- PbAs2S4 (Pnma), (010) plane strained biaxially by +0.75%: DFT (PBE) strain energy per atom 0.144 meV atom⁻¹, average in-plane stress (tensile positive) 0.234 GPa
- SnGe6Pb (P3m1), (0001) plane strained biaxially by +0.75%: DFT (LDA) density of states N(E) averaged over approximately EF ± 0.2 eV 0.122 states/eV per atom, average in-plane stress (tensile positive) 0.929 GPa
- Ba3Si6N2O12 (P-3): DFT (r2SCAN) hole conductivity effective mass (directional harmonic mean) 1.923 m_0
- HfTi2ZrSi4 (Pmmm): DFT (r2SCAN) ΔEf -0.49 eV atom⁻¹
- Sn9Ge3O16 (C222): PW91 (remark: doubtful: it includes the strain energy of another functional's geometry) ΔEf -1.50 eV atom⁻¹
- Zn3InGaO6 (R3m), (0001) plane strained biaxially by +1.2%: DFT (PBEsol) volume 12.0 A^3/atom
- GaNO4 (P3221): DFT (PBE) theoretical density 3.861 g/cm³, average nearest-neighbor distance ⟨dNN⟩ 1.471 Å, lattice parameter a 4.506 Å, cell length c 10.84 Å, mean bond length between the Ga site and its 4 nearest neighbours 1.898 Å
- CdZnS2 (P3m1): DFT (r2SCAN) volume 22.4 A^3/atom
- In3Ga3N4As2 (Cm): PET-OMat-S (machine-learned potential) volume 17.5 A^3/atom
- In2Al3P2As3 (Cm), uniaxially strained by +2.4% along [001]: HSE06@PBE calculated Eg 1.58 eV
- KLaSn2O6 (Amm2), (010) plane strained biaxially by +1%: PET-OMat-S (machine-learned potential) strain energy per atom 2.381 meV atom⁻¹, average in-plane stress (tensile positive) 2.550 GPa
- VWSSe3 (P3m1): PBE+D3(BJ) density of states N(E) averaged over approximately EF ± 0.2 eV 0.215 states/eV per atom, spin polarisation near the Fermi level -24.33 %, maximum site-projected spin moment 0.812 μB
- MgMnCo2Ag2 (P21/m), -2.25% uniaxial strain along [001]: DFT (PBE) magnetic moment per atom 0.90 μB/atom
- GeSc2S4 (I-4m2): MACE-MPA-0 (machine-learned potential) volume 20.9 A^3/atom
- cubic La2MnCoO6: DFT (PBEsol) calculated Eg 0.00 eV
- Zr2TiC (P63/mmc), +0.8% biaxial strain in the (0001) plane: DFT (PBEsol) density of states N(E) averaged over approximately EF ± 0.2 eV 0.629 states/eV per atom, strain energy per atom 1.899 meV atom⁻¹, average in-plane stress (tensile positive) 2.375 GPa
- FeMo2 (P-3m1), ordering with P-3m1 symmetry, 67% of pairs unlike: EAM (force field) elastic constant C44 93.44 GPa, νH 0.287, longitudinal wave speed cL in a polycrystal 5.920 km s⁻¹, polycrystalline transverse sound velocity 3.236 km s⁻¹, Debye temperature derived from elastic moduli 441.8 K
- TaSbO5 (I4mm): DFT (LDA) ΔEf -2.19 eV atom⁻¹
- Sr2HfTiO6 (Pmm2), [100] axis strained by +2.25%, remaining dimensions unchanged: DFT (PBEsol) (remark: doubtful) hole conductivity effective mass (directional harmonic mean) 1.315 m_0, strain energy per atom 6.001 meV atom⁻¹
- Zn3S2Se (P3m1), at 3 GPa: PET-MAD-S 1.6 (machine-learned potential) volume 19.8 A^3/atom
- GaTe (P63mc): PBE+D3(BJ) Hill-averaged shear modulus GH 17.42 GPa, isotropic Young's modulus in the Voigt–Reuss–Hill (VRH) scheme 42.96 GPa, elastic constant C11 72.84 GPa, elastic constant C12 19.53 GPa, elastic constant C13 10.34 GPa, elastic constant C33 34.22 GPa
- LuIn2Al (P4/mmm): PET-MAD-S 1.6 (machine-learned potential) (remark: without LO-TO splitting) highest-frequency Γ mode without LO–TO splitting 204 cm⁻¹
- MgZnO2 (P3m1), (0001) plane strained biaxially by +2.4%: DFT (PBE) lattice parameter a 3.376 Å, cell length c 10.14 Å, theoretical density 4.038 g/cm³, average nearest-neighbor distance ⟨dNN⟩ 2.014 Å, min. Zn–1NN distance 2.018 Å, longest Zn bond length in the first coordination shell 2.034 Å
- ScAlSi2O7 (C2), (100) plane strained biaxially by +0.75%: DFT (PBE) (remark: doubtful) hole conductivity effective mass (directional harmonic mean) 2.529 m_0
- WCoSi (Pnma): DFT (PBEsol) (remark: doubtful: the average over energy may be far from the value at the Fermi level itself, and can even change the other way) density of states N(E) averaged over approximately EF ± 0.4 eV 0.692 states/eV per atom
- Tl2Te5 (I4/m): DFT (PBEsol) bulk modulus 19 GPa
- HfTi2VO8 (Pmmm), shear strain of +5.4% between the [010] and [001] directions: hybrid DFT (HSE06) maximum site-projected spin moment 0.863 μB
- infinite-layer SrFeO2, ferromagnetic: HSE03 calculated Eg 0.00 eV
- Ti2PtPdSi4 (Pm): rVV10 density of states N(E) averaged over approximately EF ± 0.2 eV 0.412 states/eV per atom
- WMoSi4 (Cmmm): DFT (PBEsol) volume 13.4 A^3/atom
- Na2PdC2 (P-3m1), (0001) plane strained biaxially by +1.2%: DFT (PBEsol) effective mass of electrons 0.21 m_0
- In2Ga2Se3Te (Cm): r2SCAN+rVV10+SOC calculated Eg 0.67 eV